When Si_Hf-Hᵢ in ZrHfO₄ (space group Pc, No. 7) (polar orthorhombic phase, Hf and Zr in alternate (001) planes, charge 0, spin 1/2, about C1 symmetry, nucleus: H with 1 O at 1.00 Å, part of the defect, 1.89 Å from the atom with the most spin) is calculated with DD-PBE0 on HSE06 geometries (remark: this charge is never the stable one), the ¹H Fermi contact coupling is -1.99 MHz, the axial component b of the ¹H hyperfine tensor (with A∥ = a + 2b) is 35.4 MHz and the spin density integrated over the atom's Voronoi cell is 0.219 electrons.

When F_O-Hᵢ in ZrSiO₄ (space group I4₁/amd, No. 141) (charge +1, spin 1/2, about C1 symmetry, nucleus: H with 1 O at 0.99 Å, part of the defect, 2.83 Å from the atom with the most spin) is calculated with r2SCAN on HSE06 geometries (remark: this charge is never the stable one), the ¹H Fermi contact coupling is 8.56 MHz, the axial component b of the ¹H hyperfine tensor (with A∥ = a + 2b) is 2.48 MHz and the spin density integrated over the atom's Voronoi cell is 0.006 electrons.

When Ta on Hf's site next to interstitial H in HfO2 (space group Pca21) (charge -1, spin 1/2, about C1 symmetry, nucleus: H with 1 Ta at 1.82 Å and 2 Hf at 2.02 to 2.44 Å, part of the defect, 1.82 Å from the atom with the most spin) is calculated with r2SCAN on HSE06 geometries (remark: the electron may be partly the host's own), the ¹H Fermi contact coupling is -23.6 MHz, the axial component b of the ¹H hyperfine tensor (with A∥ = a + 2b) is 7.49 MHz and the spin density integrated over the atom's Voronoi cell is 0.047 electrons.